| compound | space group | functional | result |
|---|---|---|---|
| InAl2 | I4/mmm | LDA (VWN) | density of states within about 0.2 eV of the Fermi energy 0.415 states/eV per atom; Fermi velocity averaged over the Fermi surface 11.67 10⁵ m/s |
| PbHgSe2 | P3m1 | mTASK | calculated direct gap Eg,dir 1.276 eV |